DFT results

Within r2SCAN+rVV10, the reaction Al-O + H2O → Al-OH + H-O of one molecule with one Al-O bond in amorphous MgAl2O4 (at one 1.82 Å bond picked as typical, with the attacked Al bonded to 5 O, and the leaving O to 2 Al and 1 Mg at angles of 98° and 116° to the bond) (remark: this method missed its lab check on reaction energies; a learned potential made the glass; other bonds change too; the search is unsure in glasses with a metal; the molecule falls apart with no barrier; includes a lasting rearrangement of the glass) is found to have a reaction energy relative to the gas-phase molecule and the pristine glass (negative = exothermic) of 0.24 eV.
Within r2SCAN on r2SCAN+rVV10 geometries, the reaction Si-N + HF → Si-F + H-N of one molecule with one Si-N bond in Si₃N₄ in the amorphous state (at one 1.63 Å bond picked for a low transition state, with the attacked Si bonded to 4 N, and the leaving N to 2 Si at an angle of 113° to the bond) (remark: the same calculation in r2SCAN+rVV10 missed its lab check on reaction energies; a learned potential made the glass; the molecule splits at another bond first; the attacked bond doesn't fully break) is found to have a reaction energy relative to the gas-phase molecule and the pristine glass (negative = exothermic) of -0.92 eV.
Within RPBE, Cl on the Si sublattice at the (131) twin in C54 TiSi₂ (1.37 solute atoms per nm², with a the shortest axis and c the longest) (remark: not checked against measurements) is found to have a most-stable-site segregation energy, bulk TiSi₂ same-site reference, negative when bound of -0.37 eV.
A Si dopant on a Hf site in ferroelectric orthorhombic HfO₂ (charge +1, spin 1/2, about C1 symmetry, nucleus: O with 1 Si at 1.87 Å and 2 Hf at 2.10 to 2.23 Å, 2.23 Å from the atom with the most spin) was studied in r2SCAN on HSE06 geometries (remark: the electron may be partly the host's own), where its ¹⁷O C_Q equals -3.25 MHz and its ∫(ρ↑ − ρ↓) dV over the atom's Voronoi cell equals 0.263 electrons.
An O atom (bonded to 1 In, 1 Ga and 2 Zn at 1.92 to 2.36 Å) in amorphous InGaZnO₄ quenched at 270 K/ps (defect-free, quenched sample 7) was studied in r2SCAN with semicore states (remark: such values missed their lab check; a learned potential made the glass), where its nuclear quadrupole coupling constant C_Q of ¹⁷O equals 3.57 MHz.
tetragonal (P42/nmc) HfO₂:Gd with Gd at a cation-site fraction of 6.25% and compensating V_O at an O-site fraction of 1.56% (clamped to the polar phase's (001) plane at +3% biaxial strain, in its own lowest orientation, one quasi-random Hf30Gd2O63 cell) was studied in r²SCAN (remark: not checked against measurements; the tetragonal cell is distorted, and is tetragonal only on average), where its minimum pseudocubic lattice parameter equals 5.078 Å, its intermediate pseudocubic lattice parameter equals 5.201 Å and its maximum pseudocubic lattice parameter equals 5.425 Å.
an O vacancy near the interface of amorphous ZrO2 on amorphous SiO2 (0.3 Å into the amorphous ZrO2 from interface 1, at a site bonded to 1 Si + 1 Zr) was studied in TASK (remark: one site in one model; a lower structure may be missing; the same calculation in HSE06 missed its lab check), where its disproportionation energy U_eff for 2 D^q → D^(q+1) + D^(q−1), q = +1 equals -1.94 eV.
the elementary step *SiHN(C(CH₃)(NCH(CH₃)₂))(CH(CH₃)₂) → *SiH + *iPr-amd on the Si termination of CoSi₂(111) (iPr-amd: N,N'-diisopropylacetamidinate) was studied in optB88-vdW//rev-vdW-DF2 (remark: the same calculation in rev-vdW-DF2 missed its lab check), where its forward barrier E_a,fwd, referenced to the adsorbed reactant equals 1.10 eV.
the reaction CH2NCH2* → CH2N* + CH2* on N/Ti-terminated TiN(100) was studied in RPBE//rev-vdW-DF2, where its forward barrier E_a,fwd, referenced to the adsorbed reactant equals 1.74 eV.
the gas-phase dissociation dmae⁻ → (CH3)2NCH2CH2 + O⁻ (parent molecule: 2-dimethylaminoethoxyl radical) was studied in ωB97M-V//ωB97X-D3(BJ) (remark: not checked against measurements), where its dissociation energy at 0 K equals 4.32 eV.
Within r2SCAN+rVV10, Nb_Mo in free-standing monolayer MoSi₂N₄ is found to have a thermodynamically stable charge state with the Fermi level at mid-gap of -1 e.
Within r²SCAN, an O atom (bonded to 3 In; 2.95 Å from the defect) at an O vacancy holding one H (charge +1; as H on metal; the missing O was bonded to 4 In; nearest metals In at 2.2 Å, In at 2.2 Å, In at 2.5 Å, In at 3.1 Å and Zn at 3.4 Å) in amorphous In-Ga-Zn oxide (In:Ga:Zn = 10:1:1) (remark: such values missed their lab check; a learned potential made the glass) is found to have a nuclear quadrupole coupling constant C_Q of ¹⁷O of 4.48 MHz and an asymmetry parameter η of the electric field gradient tensor of 0.23.
a free-standing (101) film of 8 cation layers cut from polar orthorhombic (Pca21) ZrO2 (polar axis c, with 1 × (F⁻ added on the positive face and H⁺ added on the negative face) per 37 Å² cell) was studied in HSE06 on r2SCAN+rVV10 geometries (remark: not checked against measurements; sensitive to the arrangement of H), where its vacuum-level shift on going from the negatively to the positively polarised face equals 0.75 eV and its change in ionization potential relative to the bare film (from the bulk VBM, averaged over both surfaces) equals -0.29 eV.
a free-standing (11-20) film of 4 cation layers cut from hexagonal (P-3m1) La2O3 (indexed on a 3.9 × 3.9 × 6.1 Å cell, bare) was studied in one-shot HSE06 on r2SCAN+rVV10 orbitals and geometries (remark: not checked against measurements; the k-mesh can miss a band edge), where its mean IE of the two faces equals 4.86 eV, its electron affinity averaged over both surfaces equals 0.90 eV and its calculated band gap (counting any surface states) equals 3.96 eV.
Within ωB97M-V/SMD//B3LYP-D4 with no outer waters, the CrO₂F₃(OH)²⁻ ion in water solution (distorted octahedral, singlet) is found to have a minimum Cr–F Wiberg bond order of 0.27, a maximum Cr–F bond order (Wiberg) of 0.45, a lowest chromium–oxido Wiberg bond order of 1.81, a highest Cr–oxo Wiberg bond order of 1.85 and a WBO(Cr–OH) of 0.69.
Within r2SCAN ΔSCF on r2SCAN+rVV10 geometries, a surface Ru atom (bonded to 9 Ru, and to C of the adsorbate; level with the adsorbate-free surface's top heavy atom; one of 2 alike) beside intact adsorbed C2H2 on pristine ruthenium (0001) substrate (coverage 0.99 per nm²) is found to have a Ru 3d5/2 BE (vs. E_F, one-point calibration to experiment) of 279.75 eV, a Ru 3d5/2 CLS relative to the substrate component of -0.25 eV, an initial-state contribution to the substrate-referenced ruthenium 3d5/2 binding-energy shift of -0.16 eV and a ΔBE_final(Ru 3d5/2) vs. substrate peak of -0.09 eV.
the intermediate in the aqueous cleavage of the B-O bond of [B(OH)3-OSiH3]⁻ (a cluster model of borosilicate glass) by HF with H3O⁺ (3 further explicit waters, etchant at 1 mol/L, its parts already together, dissociative path; at this point: with the bond broken and nothing in its place) was studied in ωB97M-V/SMD//B3LYP-D4, where its central B atomic charge (IAO) equals 0.96 e and its leaving O atom charge (IAO) equals -0.90 e.
A Rh dopant on a Si site in 3C-SiC (charge +1, no free-carrier scattering, 1e20 defects/cm³) was studied in PBEsol (partly with r2SCAN force constants) + T-matrix and Boltzmann transport (remark: the same calculation in r2SCAN missed its lab check on dopants that give free carriers; the defect's scattering is probably a little low; may not be converged in the phonon mesh; from a small supercell, whose images affect the defect strongly), where its phonon thermal conductivity k_ph at 300 K for a Casimir length of 20 nm equals 29.7 W m⁻¹ K⁻¹, its phonon thermal conductivity k_ph at 300 K for a Casimir length of 100 nm equals 64.7 W m⁻¹ K⁻¹ and its phonon thermal conductivity k_ph at 300 K for a Casimir length of 1000 nm equals 104 W m⁻¹ K⁻¹.
Within optB88-vdW//r2SCAN+rVV10, the reaction HfCl4 → HfCl3* + Cl* at a full inhibitor layer of aniline (bound by aniline → C6H6N* + ½ H2; 4.3 per nm²), less one molecule per cell, on clean NiAl(110) (0.92 nm² cell) (remark: not checked against measurements) is found to have a reaction energy from the separated reactants to the adsorbed products of -0.57 eV.
Within r2SCAN-D4//ωB97X-D3(BJ), SH⁻ formation from Zr(SH)₄ by gas-phase DEA with loss of neutral Zr(SH)₃ (remark: not checked against measurements) is found to have a thermochemical reaction threshold ΔE(0 K) of 1.58 eV.
Within LAK on r2SCAN geometries, an In atom (bonded to 6 O; to 7 O without the defect; 3.61 Å from the defect) at an O vacancy holding one H (charge -1; as H on metal; the missing O was bonded to 1 In and 2 Ga; nearest metals Ga at 1.8 Å, In at 2.0 Å, Ga at 2.7 Å, Ga at 3.0 Å and Ga at 3.5 Å) in amorphous In-Ga oxide (In:Ga = 3:1) (remark: such values missed their lab check, which had only other elements; a learned potential made the glass; it may ionize in a larger cell; metals trap two of the electrons, and in HSE06 such forms are almost never as stable as charge +1) is found to have a ¹¹⁵In quadrupole coupling C_Q (eQV_zz/h) of -116 MHz.
The complex formed by substitutional N and substitutional Al in diamond cubic Si (charge -1, spin 1/2, about Cs symmetry, nucleus: Si with 4 Si at 2.33 to 2.35 Å, 2.33 Å from the atom with the most spin) was studied in HSE, where its ∫(ρ↑ − ρ↓) dV over the atom's Voronoi cell equals 0.025 electrons, its s contribution to the site's PAW-sphere spin magnetisation equals -0.001 electrons, its p-projected spin magnetization within the atom's PAW sphere equals -0.002 electrons and its d-orbital spin population in the atom's PAW sphere equals 0.005 electrons.
Within CCSD(T)//ωB97X-D3(BJ), the gas-phase DEA reaction SiF₂(NCO) + e⁻ → SiF(NCO)⁻ + F (remark: not checked against measurements) is found to have a thermochemical reaction threshold ΔE(0 K) of 3.86 eV.
A Mg dopant on a Zr site in HfZrO₄ (No. 65) was studied in r²SCAN (remark: this charge state isn't settled), where its Mg local moment for q = +1 (PAW sphere) equals 0.00 μ_B.